[hybrid DFT (HSE06)] IrLa₂SrO₆ [P2₁/c], (101̄)-oriented surface, outermost layer O, subsurface O and O, from the bulk band edges: IP = 4.27 eV
[hybrid DFT (HSE06)] Zn₂GeSiP₄ [I4̄], (101)-oriented surface, outermost layer P, subsurface Zn, from the bulk band edges: IP = 6.01 eV
[hybrid DFT (HSE06)] Cu3PSe4 [I-42m], (101) surface, ending in half a plane of Cu over Se and Cu, from the bulk band edges: IP = 5.05 eV
[hybrid DFT (HSE06)] PdK₂Cl₄ [P4/mmm], (111)-oriented surface, outermost layer Cl, subsurface K₂PdCl₂, from the bulk band edges: IP = 7.22 eV
[hybrid DFT (HSE06)] Ba2SnF8 [C2/m], (010) surface, ending in 2 F over Ba2SnF4, from the bulk band edges: IP = 9.05 eV
[DFT (r2SCAN)] K2Cu(CO3)2 [Fdd2], (100) surface, ending in O over KCO, O and Cu, from the bulk band edges: IP = 5.44 eV
[DFT (r2SCAN)] LaC₆N₉ [Cmcm], (010)-oriented surface, outermost layer N, subsurface 2 C, from the bulk band edges: IP = 7.17 eV
[hybrid DFT (HSE06)] Zn3TeS2 [Cc], (010) surface, ending in ZnTeS over Zn, from the bulk band edges: IP = 6.13 eV
[r²SCAN+U] NiF3 [R-3], (0001) surface, ending in half a plane of Ni over 3 F, from the bulk band edges (remark: The electron affinity lies outside the usual range, so it may be wrong): IP = 10.70 eV
[hybrid DFT (HSE06)] Sr3Ge2As4 [P21/c], (100) surface, ending in Sr (out of SrGe) over half a plane of As, Ge, 2 Sr, Ge (out of SrGe) and As, from the bulk band edges: IP = 2.09 eV
[DFT (r2SCAN)] ScVO4 [Cmcm], (010) surface, ending in half a plane of Sc over 2 O, from the bulk band edges: IP = 8.88 eV
[DFT (r2SCAN)] B20 RuGe [P213], (111) surface, ending in Ru over 3 Ge, from the bulk band edges: IP = 4.57 eV
[DFT (r2SCAN)] La2ScAlS6 [P21/c], (001) surface, ending in half a plane of La2S2 over 2 S, ScAl, 2 S and La2S2, from the bulk band edges: IP = 5.08 eV
[hybrid DFT (HSE06)] ZrCaGeO₅ [P1̄], (102̄)-oriented surface, outermost layer O, subsurface O and O, from the bulk band edges: IP = 8.94 eV
[hybrid DFT (HSE06)] BaSi(PO4)2 [C2/m], (11-2) surface, ending in O over O and 2 O, from the bulk band edges: IP = 8.89 eV
[DFT (r2SCAN)] Nb₂Sr₃O₈ [R3̄m], (0001)-oriented surface, outermost layer Sr, subsurface 3 O, from the bulk band edges: IP = 4.50 eV
[r²SCAN+rVV10] K2CdSb(SH)S3 [P-1], (011) surface, ending in SH over K, from the bulk band edges: IP = 5.13 eV
[hybrid DFT (HSE06)] ordered WSe₀.₅S₁.₅ [P6̄m2], (0001)-oriented surface, outermost layer S, subsurface W, S, S, W, S and Se, from the bulk band edges: IP = 5.42 eV
[r²SCAN+rVV10] Ca4BiNTe [Cmcm], (101) surface, ending in Ca4BiNTe over Ca4BiNTe, from the bulk band edges: IP = 3.62 eV
[hybrid DFT (HSE06)] Sb6O7(SO4)2 [Ccc2], (100) surface, ending in O over O, S, SbO, O, O, O, Sb, Sb and O, from the bulk band edges: IP = 8.84 eV
[r²SCAN+rVV10] FeC6H2O4N2·2H2O [P-1], (110) surface, ending in O over 2 H, from the bulk band edges: IP = 5.18 eV
[DFT (r2SCAN)] SrLiP₃O₉ [P1̄], (001)-oriented surface, outermost layer O, subsurface O and Sr, from the bulk band edges: IP = 8.21 eV
[hybrid DFT (HSE06)] CdS [P6₃mc], (101̄0)-oriented surface, outermost layer a half-occupied layer of CdS, subsurface CdS, from the bulk band edges: IP = 6.74 eV; vs experimental value: CdS (phase not stated): ionisation energy 7.26 eV (photothreshold)
[hybrid DFT (HSE06)] SnPbTe₂ [P4/mmm], (100)-oriented surface, outermost layer a half-occupied layer of PbTe, subsurface SnTe, from the bulk band edges: IP = 3.91 eV
[hybrid DFT (HSE06)] BiAgF₄ [I4₁/amd], (101)-oriented surface, outermost layer a half-occupied layer of F, subsurface Ag, from the bulk band edges: IP = 7.49 eV
[DFT (r2SCAN)] ordered Ga₀.₇₅Al₀.₂₅P [I4̄2m], (110)-oriented surface, outermost layer Ga₂P₂, subsurface GaAlP₂, from the bulk band edges: IP = 5.67 eV
[hybrid DFT (HSE06)] Ba₂UO₁₀P₂ [C2/m], (100)-oriented surface, outermost layer O, subsurface Ba, from the bulk band edges: IP = 7.89 eV
[hybrid DFT (HSE06)] RuMgLa₂O₆ [R3̄], (101̄1)-oriented surface, outermost layer Mg, subsurface O, from the bulk band edges: IP = 3.02 eV
[hybrid DFT (HSE06)] Ga₂Cu₂Te₃S [C2], (201̄)-oriented surface, outermost layer Cu, subsurface S, from the bulk band edges: IP = 5.36 eV
[hybrid DFT (HSE06)] SrAu2SiTe4 [I222], (010) surface, ending in AuTe2 over SrSi, from the bulk band edges: IP = 4.86 eV
[r²SCAN+rVV10] SbSiTe₃ [R3̄], (101̄7)-oriented surface, outermost layer Te, subsurface Te (out of SiTe), Si (out of SiTe), Sb, Te and Te, from the bulk band edges: IP = 4.79 eV
[DFT (r2SCAN)] CuSi₂P₃ [Cc], (010)-oriented surface, outermost layer CuSiP₂, subsurface Si₂P₂, from the bulk band edges: IP = 4.90 eV